Simulation summary

CsLiCeBr6 (cesium lithium cerium bromide) (No. 163) | r²SCAN+rVV10 shifted to the HSE06 gap | refractive index at 589 nm (E ⊥ c) 1.93 | c-axis refractive index at 589 nm 1.88
Zr4InC2 (R-3m) | DFT-r2SCAN | interband ε2 at 3 eV 15 | interband ε2 at 5 eV 9.1
Ag3BiSe3 (silver bismuth selenide) (No. 148) | r²SCAN+rVV10 | hole eff. mass (ab plane) 0.76 m_0 | hole effective mass along the c axis 0.69 m_0
Mo8P5 (molybdenum phosphide) (No. 6) | DFT-r2SCAN | Fermi-level density of states 0.54 per eV per atom